compound	case	functional	remark	core-level In 3d binding-energy shift (relative to its element's mean in the defect-free film) [eV]
amorphous InGaZnO4 of low density (5.53 g/cm³)	In atom (neighbours O at 2.05, 2.15, 2.17 and 2.21 Å; H at 1.81 Å; nearest metal Zn at 3.20 Å; 1.81 Å from the defect) at an O vacancy holding one H (charge +1; as H on metal; the missing O was bonded to 2 In and 1 Zn; nearest metals In at 1.9 Å, In at 2.0 Å, In at 3.2 Å, Zn at 3.4 Å and In at 3.4 Å)	r2SCAN ΔSCF	not checked against measurements; a learned potential made the glass; includes a lasting rearrangement of the glass; without the cell's charged background, about 0.2 eV higher per unit of positive charge	-0.11